DFT results

Within r²SCAN on HSE06 geometries, an iron substitutional on gallium next to interstitial lithium (Fe_{Ga}–Li_{i}) in wurtzite gallium nitride (charge +1, spin 5/2, about Cs symmetry, nucleus: Ga with 4 N at 1.94 to 1.95 Å, 3.19 Å from the atom with the most spin, mean of 2 alike, the lower in isotropic coupling's size of 2 such) (remark: the isotropic part lacks core polarization; in a test radical the isotropic part was over 25% off the all-electron value) is found to have a ⁶⁹Ga isotropic hyperfine coupling of 7.10 MHz and a Ga-69 dipolar hyperfine constant A_dip (A∥ = A_iso + 2A_dip) of 1.08 MHz.